First-principles data

## monoclinic K4RbF5 [C2/m], (010) facet, 7.6 Å film
HSE06 results
surface energy σ: 0.39 J m⁻²

## orthorhombic AlIrLa [Pnma]
GGA-PBEsol results
calculated bandgap: 0.00 eV

## Zr3Pd3NiAs4 [Pm], neutral Pd vacancy (next to 4 As), 33-atom cell, from the pure elements
HSE06 results
remark: doubtful: it includes the strain energy of another functional's geometry
formation energy: 1.31 eV

## hexagonal InTi2 [P6_3/mmc], neutral interstitial oxygen (O_i), 36-atom cell, from the pure elements
GGA-PBEsol results
remark: doubtful: the cell, or its vacuum, may be too small for this result
formation energy: -4.56 eV

## Pb7Se2Te5 [P-1], Sb substituting for Pb (site 1 of 4), 1 in 14
r²SCAN results
substitution energy E_sub: 1.72 eV

## orthorhombic Al4VO7 [Cmcm], tantalum on the vanadium site (Ta_V), 1 in 4
HSE06 results
calculated energy gap between occupied and unoccupied states: 1.276 eV
net spin magnetisation per cell: 12 μ_B
largest local spin magnetic moment μ_spin: 2.442 μ_B

## tetragonal CuPt5W4 [P4/mmm]
EAM (force field) results
B_0: 176 GPa

## orthorhombic Cu2Cs2SSe [Amm2]
r²SCAN results
heat of formation: -0.89 eV per atom

## thortveitite-type Sc2Ge2O7, lead on the scandium site (PbSc), 1 in 6
r²SCAN+rVV10 results
substitution energy E_sub: 7.36 eV

## BeGeSb2 [I-42d], (110) surface, 8.2 Å film
r²SCAN results
ionisation energy: 4.81 eV

## CrIr2, (001) film, about 8 Å thick ({0001} on the underlying hexagonal axes)
HSE06 results
calculated bandgap: 0.00 eV

## tetragonal Ir2CaSrSi2 [P4mm], neutral vacancy on the iridium sublattice (VIr), 24-atom cell, from the pure elements
optB86b-vdW results
remark: doubtful: it includes the strain energy of another functional's geometry
formation energy: 2.34 eV

## MgIrZn2 [I-4m2], (100) surface, 3.8 Å film
GGA-PBEsol results
surface energy σ: 1.15 J m⁻²

## chalcopyrite SnCdP2 [I-42d], tellurium on the cadmium site (TeCd), 1 in 8
r²SCAN results
substitution energy E_sub: 2.71 eV

## tetragonal AuY5Se4 [I4/m]
SevenNet-l3i5 (machine-learned potential) results
remark: without LO-TO splitting
highest-frequency Γ mode without LO–TO splitting: 179 cm⁻¹

## InGa4As4Sb [Cm]
GGA-PBEsol results
average volume per atom: 24.8 Å³/atom